Simulation summary

formula & symmetry & theory & computed minimum direct gap minus fundamental gap with the LAK functional [eV] \\
\hline
OsTeSe & P2₁3, cubic & LAK & 0.17 \\